With PET-MAD-S 1.6 (machine-learned potential), we obtain for ScAg2Zn3 [#191] a VRH shear modulus G of 43.27 GPa, a modulus of elasticity (Hill average) of 111.3 GPa, a stiffness matrix element C11 of 146.3 GPa, a stiffness matrix element C12 of 58.57 GPa, a stiffness matrix element C13 of 49.61 GPa and a stiffness matrix element C33 of 176.4 GPa.